Computed values

r²SCAN predicts that a neutral Am vacancy in Eu4AmO(BO3)3 [Cm] (Am-rich) has a ΔEf of 2.79 eV. r²SCAN predicts that V(Pt)[0] in tetragonal PtSe (platinum selenide) [P4_2/mmc, tetragonal] (Pt-rich) has a ΔEf of 1.61 eV.